First-principles data

Formula  Symmetry  System  Theory  Remark  Result
reaction Ti(cyclo[CCHCHCHCH])* → Ti* + cyclo[CCHCHCHCH]* on Si-terminated C54-TiSi2(111)  -  -  harmonic transition-state theory on RPBE//rev-vdW-DF2  the surface itself rearranges  base-10 logarithm of the per-site reverse rate constant in s⁻¹ at 300 °C and unit coverages 12.0
H2 adsorbed on Ru(10-15) precovered with 2.4 (EtCp) per nm²  -  1.69 nm² cell  r2SCAN+rVV10//rev-vdW-DF2  the same calculation in rev-vdW-DF2 missed its lab check on clean surfaces; it may split as it lands  energy of adsorption (negative = exothermic) -0.38 eV
the aqueous cleavage of the Si-H bond of SiH2(SiH3)-H (a cluster model of silicon) by water  -  3 further explicit waters, in pure water, direct path with no adduct  ωB97M-V/SMD//B3LYP-D4  this method missed its lab check  E_elec(RC) rel. to isolated reactants -14.5 kJ/mol; electronic energy of the transition state relative to the separated reactants (Si-O forms, Si-H breaks and 4 H transfers) 89.9 kJ/mol; ΔE_elec of the product complex vs. separated reactants -51.8 kJ/mol
attack of OH⁻ in water that cleaves the Si–N bond at the SiH-NH corner of a Si4(NH)6 cage (a model of silicon nitride with the other corners H-capped)  -  associative pathway, 3 additional explicit waters, etchant concentration 1 mol/L  B3LYP-D4/C-PCM  this method missed its lab check; ωB97M-V's Si-N barriers are far below those from measured etch rates  free energy rise between the two structures that determine the ωB97M-V barrier (25 °C) 45.6 kJ/mol
OH-terminated amorphous Al2O3 (7.2 OH nm⁻²)  -  reaction O-H* + Ru(EtCp)2 → O-Ru(EtCp)* + EtCpH (Ru(EtCp)2 = bis(ethylcyclopentadienyl)ruthenium) at a full inhibitor layer of acetylacetone (enol) (bound by Hacac + OH* → C5H7O2* + H2O; 3.6 per nm²), 1.11 nm² supercell, gas pressure 10 Pa  transition-state theory on HSE06-D3(BJ)//r2SCAN+rVV10  not checked against measurements; crowded by its periodic images; from a constrained structure, not a true saddle; one patch of a glass that a learned potential made; the final products' energy is unknown; the slab has a lower form; with estimated vibrations  log10(net TOF / s⁻¹) at 150 °C, without competing reactions -54.8; log10(net TOF / s⁻¹) at 250 °C, without competing reactions -44.8; log10(net TOF / s⁻¹) at 350 °C, without competing reactions -38.0
gas-phase reaction SbEt3 + NH3 → SbEt2(NH2) + C2H6  -  -  PBE0-D3(BJ)  not checked against measurements  298 K reaction enthalpy -13.4 kJ/mol; reaction entropy at 298 K and 1 bar 17 J/(mol K)
Si0.5Ge0.5(100)-(2×1), with one H on each dimer atom  -  etch step (*Si)2(*SiH)GeH + H2O(g) → (*Si)(*SiH)GeH(OH) + *SiH (H2O breaking the Ge-Si back bond), Ge site with initial d(Ge–H) = 1.54 Å and d(Ge–Si) = 2.40, 2.41, 2.44 Å, 1.22 nm² supercell  transition-state theory on ωB97M-V//r2SCAN+rVV10  r2SCAN+rVV10 missed its lab check on barriers; one random arrangement of the alloy  log10 of the rate per vacant site in s⁻¹ for barrier crossing from the gas phase, 1 Torr and 25 °C -26.6; log10 of the rate per vacant site in s⁻¹ for barrier crossing from the gas phase, 1 Torr and 250 °C -14.2; log10 of the rate per vacant site in s⁻¹ for barrier crossing from the gas phase, 1 Torr and 600 °C -7.5; log10(k/s⁻¹) from the adsorbed state at 25 °C -21.0; log10(k/s⁻¹) from the adsorbed state at 250 °C -7.2
HfAl  Cmcm  random vacancies on the Hf sublattice, 12% of Hf sites, equivalent to 6.2 per 100 total lattice sites  DFT-PBEsol  -  RMS atomic displacement from lattice sites 0.16 Å; largest principal strain against the perfect crystal at equal volume (in any cell, uncertain by up to 2 points) 0.8 %
Si(111)-Br surface  -  reaction H(g) + Br* → HBr(g) (abstraction by a radical) at a surface Si atom, lateral cell area of 1.15 nm²  r2SCAN+rVV10  -  ZPE shift of the initial-state adsorption energy (before reaction) 0.13 eV; zero-point vibrational energy (ZPVE) correction to the reaction energy between separated reactants and separated products 0.13 eV
CCCC adsorbed on the Mo(110) surface  -  -  RPBE//rev-vdW-DF2  the same calculation in rev-vdW-DF2 missed its lab check  E_form using CH4 gas and H2 gas as references 5.38 eV
isolated Ru atom adsorbed on W(110) covered by two pseudomorphic Nb overlayers  -  -  RPBE  not checked against measurements; the added element's arrangement is assumed  ΔE_hop, easy direction 0.389 eV
amorphous mixed oxide of indium, gallium and zinc in the atomic proportions 2:1:2  -  O atom (bonded to 4 In; 3.42 Å from the defect) at an O vacancy holding one H (charge +1; as H on metal; the missing O was bonded to 2 In, 1 Ga and 1 Zn; nearest metals Zn at 1.9 Å, In at 2.2 Å, Ga at 2.4 Å, In at 2.6 Å and Zn at 3.1 Å)  LAK on r2SCAN geometries  such values missed their lab check; a learned potential made the glass  C_Q (e²qQ/h) of ¹⁷O -0.47 MHz
polar orthorhombic (Pca21) ZrO2 with Te on 3.12% of the cation sites  -  stress-free, one quasi-random Zr31TeO64 cell, lowest unconstrained path found for polarization reversal in 32 formula units  DFT (LDA)  not checked against measurements  polarization switching barrier 38.9 meV per formula unit
isolated neutral P–Mo diatomic system  -  lowest potential curve found, separated-atom asymptote set to zero  scalar-relativistic MP2  not checked against measurements  interaction energy ΔE_int at 2 Å -2.216 eV
gas-phase reaction Al(C2H5)2Cl → Al(C2H5)(CH2)Cl + CH3  -  -  rev-vdW-DF2//PBE0-D3(BJ)  not checked against measurements  ΔHr(T = 298 K) 342.7 kJ/mol
3C-SiC  F-43m  vacancy of C next to a vacancy of Si, 3C polytype, charge +1, spin 3/2, about C3v symmetry, nucleus: Si with 4 C at 1.85 to 1.89 Å, 1.85 Å from the atom with the most spin, mean of 3 alike  PBEsol on HSE06 geometries  a state with opposed spins is lower; not HSE06's ground state  spin density integrated over the atom's Voronoi cell 0.014 electrons
amorphous mixed oxide of indium, gallium and zinc in the atomic proportions 1:4:1  -  O atom (neighbours Ga at 1.78 Å (which has 3 O), Ga at 1.90 Å (5 O), In at 2.20 Å (5 O); 2.95 Å from the defect) at an O vacancy (charge +1; the missing O was bonded to 1 In and 2 Ga; nearest metals Ga at 1.5 Å, Ga at 1.8 Å, In at 2.2 Å, Ga at 3.4 Å and In at 3.4 Å)  DFT-r2SCAN  not checked against measurements; a learned potential made the glass; this form is never the stable one in HSE06  one-third of the trace of the ¹⁷O hyperfine tensor -35.6 MHz; smallest-magnitude ¹⁷O A-tensor principal component -20.3 MHz; ¹⁷O hyperfine principal value (intermediate in magnitude) -20.7 MHz; largest-magnitude principal value of the ¹⁷O hyperfine tensor -65.7 MHz
gas-phase dissociative electron attachment e⁻ + TiCp(OH)2 → TiCp(OH) + OH⁻  -  -  B2GP-PLYP-D3(BJ)//ωB97X-D3(BJ)  not checked against measurements  minimum energy thermochemically required for the reaction at 0 K 3.13 eV
elementary step TiI3* → TiI2* + I* on the Si-terminated (210) surface of TiSi (cell with b < c < a)  -  -  optB88-vdW//rev-vdW-DF2  this method puts whole depositions too far uphill  reaction energy with each species adsorbed separately 0.56 eV
zincblende Al0.67Sc0.33N with 8.33% B cation substitution  -  fully relaxed, single Al28Sc16B4N48 SQS  r2SCAN+rVV10  -  average effective coordination number of Al 4.0; average first-shell bond length of Al 1.905 Å; average effective coordination number of Sc 4.0; average first-shell bond length of Sc 2.075 Å; average effective coordination number of B 3.2; average first-shell bond length of B 1.545 Å
Al adatom on Al-terminated L12 Al3Sc(110)  -  bulk-truncated surface, most stable termination  RPBE  the same calculation in r2SCAN missed its lab check on pure metals' adatoms  diffusion barrier Em along [001] 0.88 eV; Ea of diffusion ∥ [001], formation energy included, stoichiometric crystal at 300 °C 1.06 eV; migration barrier across [001] 0.65 eV; E_f + Em, diffusion ⊥ [001], stoichiometric, 300 °C 0.83 eV
HfO2  Pca21  Ru interstitial migration, path: the lowest for long-range travel along one line, charge +2  DFT-HSE06  a rival form or path lies close; a doubtful electronic state; not checked against measurements  lowest principal value of the migration dipole tensor, P_saddle − ⟨P_ground⟩ with the ground state averaged over its orientations (positive when it dilates the lattice) -17.4 eV; intermediate principal value of the saddle-point elastic dipole tensor relative to the orientation-averaged ground state (positive = expansive) 6.0 eV; largest principal value of the saddle-point elastic dipole tensor relative to the orientationally averaged ground-state dipole tensor (positive for lattice expansion) 25.1 eV
Cu self-adatom on Cu(100) with 25 at.% Mn in the outermost layer  -  -  DFT-PBEsol  the same calculation in r2SCAN+rVV10 missed its lab check on metal adatoms; the added element's arrangement is assumed  adatom binding energy relative to the free atom (negative = bound) -3.415 eV
aqueous [Ru(C2HO4)(H2O)5]²⁺ ion  -  octahedral, doublet, ligand bound by 1 carboxyl O, protonated at carboxyl O; ligand, in any protonation state: oxalate  ωB97M-V/SMD//B3LYP-D4 with no outer waters  -  energy of the highest occupied molecular orbital -10.323 eV; lowest unoccupied MO energy (orbital may be spatially diffuse) -1.628 eV; continuum-model energy of solvation -1034.9 kJ/mol; dipole moment relative to the centre of mass 20.70 D